DFT results

| Compound | Space group | System | Method | Remark | Result |
|---|---|---|---|---|---|
| tetragonal Ta7Si (tantalum silicide) | I4/mmm | - | BEEF-vdW | - | DOS within ~0.4 eV of EF 0.961 states/eV per atom |
| monoclinic PtPdF5 (platinum palladium fluoride) | C2/c | silver at the platinum position, sublattice concentration 1/4 | DFT-PBEsol | - | DOS within ~0.4 eV of EF 0.361 states/eV per atom |
| tetragonal intermetallic WOs2Ga | P4/mmm | - | DFT (LDA) | - | DOS within ~0.4 eV of EF 0.596 states/eV per atom |
| trigonal intermetallic YScPd | P31m | neutral scandium vacancy defect, 27-atom simulation cell | DFT-PBEsol | - | DOS within ~0.4 eV of EF 1.086 states/eV per atom |
| rhombohedral intermetallic K8Na3Tl13 | R-3m | neutral thallium vacancy defect (next to 5 K, 1 Na and 6 Tl), 24-atom simulation cell | hybrid DFT (HSE06) | doubtful: the average over energy may be far from the value at the Fermi level itself, and can even change the other way | DOS within ~0.4 eV of EF 0.352 states/eV per atom |
| trigonal HfZr3Al2C2 (hafnium zirconium aluminum carbide) | P3m1 | neutral native aluminum interstitial, 32-atom simulation cell | DFT (LDA) | - | DOS within ~0.4 eV of EF 0.339 states/eV per atom |
| hexagonal NbN (niobium nitride) | P-62m | neutral niobium vacancy defect (3-fold site), 36-atom simulation cell | r2SCAN+SOC | - | DOS within ~0.4 eV of EF 0.220 states/eV per atom |
| tetragonal YbRu2P2 (ytterbium ruthenium phosphide) | I4/mmm | neutral ytterbium vacancy defect, 25-atom simulation cell | DFT-PBEsol | doubtful | DOS within ~0.4 eV of EF 1.849 states/eV per atom |
| tetragonal Hf2Ti2CN3 | P4/mmm | neutral nitrogen vacancy defect (next to 4 Hf and 2 Ti), 32-atom simulation cell | DFT (r2SCAN) | - | DOS within ~0.4 eV of EF 0.365 states/eV per atom |
| monoclinic intermetallic NbVAu10 | C2/m | - | HISS | not the ground state | DOS within ~0.4 eV of EF 0.262 states/eV per atom; spin polarization near the Fermi level -2.53 %; largest on-site spin moment 2.727 μB |
| rhombohedral V2CS | R-3m | - | rMS-RPBEl | - | DOS within ~0.4 eV of EF 0.659 states/eV per atom |
| orthorhombic intermetallic Rh3Zn2Al | Cmmm | neutral zinc vacancy defect (site 3 of 3), 36-atom simulation cell | DFT-PBEsol | - | DOS within ~0.4 eV of EF 0.585 states/eV per atom |
| Mg3Y3RhCuZn | P3 | Zr substituting for Y, 1 in 9 | DFT-PBEsol | - | DOS within ~0.4 eV of EF 0.775 states/eV per atom |
| monoclinic Cu3Si (copper silicide) | C2/m | zinc at the silicon position, sublattice concentration 1/8 | hybrid DFT (HSE06) | - | DOS within ~0.4 eV of EF 0.236 states/eV per atom |
| tetragonal Zr2IrPtCu2Al2 | P-4m2 | - | hybrid DFT (HSE06) | - | DOS within ~0.4 eV of EF 0.411 states/eV per atom |
| ScHfRhZn | F-43m | - | hybrid DFT (HSE06) | - | DOS within ~0.4 eV of EF 0.424 states/eV per atom |